{"compound": "HfNb₂Mo", "space_group": "P4/mmm, #123", "method": "r2SCAN", "magnitude of the Nb quadrupole coupling constant [MHz]": 12.3, "highest Nb NQR frequency [MHz]": 2.05, "principal component of the electric field gradient at the molybdenum site [×10²¹ V/m²]": 0.74, "quadrupole asymmetry parameter for molybdenum": 0.00, "magnitude of the Mo quadrupole coupling constant [MHz]": 0.393, "highest Mo NQR frequency [MHz]": 0.118}
{"compound": "CrSbSe4", "space_group": "C2/m", "method": "r2SCAN+rVV10", "magnitude of the Sb quadrupole coupling constant [MHz]": 59.3, "highest Sb NQR frequency [MHz]": 17.3}
{"compound": "SrNiZnGa", "space_group": "R3m, #160", "method": "r2SCAN", "magnitude of the Ni quadrupole coupling constant [MHz]": 15.3, "highest Ni NQR frequency [MHz]": 7.67, "principal component of the electric field gradient at the zinc site [×10²¹ V/m²]": 8.84, "quadrupole asymmetry parameter for zinc": 0.00, "magnitude of the Zn quadrupole coupling constant [MHz]": 26.1, "highest Zn NQR frequency [MHz]": 7.82}
{"compound": "CaIn₄Ga₂", "space_group": "Cmmm, #65", "method": "r2SCAN", "magnitude of the Ga quadrupole coupling constant [MHz]": 8.91, "highest Ga NQR frequency [MHz]": 4.46}
{"compound": "MgZnGa4", "space_group": "P-1", "method": "r2SCAN", "magnitude of the Zn quadrupole coupling constant [MHz]": 10.8, "highest Zn NQR frequency [MHz]": 3.08}
{"compound": "MnNbVSe₄", "space_group": "Cm, #8", "method": "r2SCAN", "magnitude of the Nb quadrupole coupling constant [MHz]": 44.4, "highest Nb NQR frequency [MHz]": 6.84, "principal component of the electric field gradient at the vanadium site [×10²¹ V/m²]": 2.29, "quadrupole asymmetry parameter for vanadium": 0.72, "magnitude of the V quadrupole coupling constant [MHz]": 2.88, "highest V NQR frequency [MHz]": 0.583}
{"compound": "Rb2BaP2O6", "space_group": "C2/m", "method": "r2SCAN", "magnitude of the Ba quadrupole coupling constant [MHz]": 20.3, "highest Ba NQR frequency [MHz]": 10.3, "principal component of the electric field gradient at the phosphorus site [×10²¹ V/m²]": -0.64, "quadrupole asymmetry parameter for phosphorus": 0.37}
{"compound": "K₃Li₃MgI₈", "space_group": "R-3m, #166", "method": "r2SCAN+rVV10", "magnitude of the Li quadrupole coupling constant [MHz]": 0.0075, "highest Li NQR frequency [MHz]": 0.0038, "principal component of the electric field gradient at the magnesium site [×10²¹ V/m²]": 0.145, "quadrupole asymmetry parameter for magnesium": 0.00, "magnitude of the Mg quadrupole coupling constant [MHz]": 0.698, "highest Mg NQR frequency [MHz]": 0.210}
{"compound": "Mg2Ir2Zn", "space_group": "P4/mbm", "method": "r2SCAN", "magnitude of the Zn quadrupole coupling constant [MHz]": 37.4, "highest Zn NQR frequency [MHz]": 11.2}
{"compound": "Ba₂MgGa", "space_group": "R3m, #160", "method": "r2SCAN+rVV10", "magnitude of the Ga quadrupole coupling constant [MHz]": 25.0, "highest Ga NQR frequency [MHz]": 12.5}
{"compound": "Hf₂N₂S", "space_group": "P-3m1, #164", "method": "r2SCAN", "magnitude of the N quadrupole coupling constant [MHz]": 0.331, "highest N NQR frequency [MHz]": 0.248, "principal component of the electric field gradient at the sulfur site [×10²¹ V/m²]": 2.65, "quadrupole asymmetry parameter for sulfur": 0.00, "magnitude of the S quadrupole coupling constant [MHz]": 4.45, "highest S NQR frequency [MHz]": 2.23}
{"compound": "chalcopyrite CuAlS₂", "method": "r2SCAN", "magnitude of the Al quadrupole coupling constant [MHz]": 0.868, "highest Al NQR frequency [MHz]": 0.260, "principal component of the electric field gradient at the sulfur site [×10²¹ V/m²]": -3.76, "quadrupole asymmetry parameter for sulfur": 0.90, "magnitude of the S quadrupole coupling constant [MHz]": 6.30, "highest S NQR frequency [MHz]": 3.55}
{"compound": "Sr₂NiPd₃Ga₄", "space_group": "P-4m2, #115", "method": "r2SCAN", "magnitude of the Ni quadrupole coupling constant [MHz]": 4.27, "highest Ni NQR frequency [MHz]": 2.14}
{"compound": "Sc₃Ag₄Ge₂", "space_group": "P-62m, #189", "method": "r2SCAN", "magnitude of the Ge quadrupole coupling constant [MHz]": 32.9, "highest Ge NQR frequency [MHz]": 5.48}
{"compound": "Sr2ScSbO6", "space_group": "C2/m", "method": "r2SCAN", "magnitude of the Sc quadrupole coupling constant [MHz]": 1.98, "highest Sc NQR frequency [MHz]": 0.385, "principal component of the electric field gradient at the antimony site [×10²¹ V/m²]": 0.57, "quadrupole asymmetry parameter for antimony": 0.59, "magnitude of the Sb quadrupole coupling constant [MHz]": 7.50, "highest Sb NQR frequency [MHz]": 2.12}
{"compound": "MoNiPdPt", "space_group": "P4mm", "method": "r2SCAN", "magnitude of the Ni quadrupole coupling constant [MHz]": 4.45, "highest Ni NQR frequency [MHz]": 2.23, "principal component of the electric field gradient at the palladium site [×10²¹ V/m²]": 1.70, "quadrupole asymmetry parameter for palladium": 0.00, "magnitude of the Pd quadrupole coupling constant [MHz]": 27.1, "highest Pd NQR frequency [MHz]": 8.13}